Simulation summary

optB86b-vdW predicts that Sr$_4$Mg$_4$GaSiSn$_2$ in Pm (remark: doubtful: it includes the strain energy of another functional's geometry) has an enthalpy of mixing ΔH$_{mix}$ from the P21/m end members Sr$_2$Mg$_2$SiSn and Sr$_2$Mg$_2$GaSn of -2.758 meV per atom.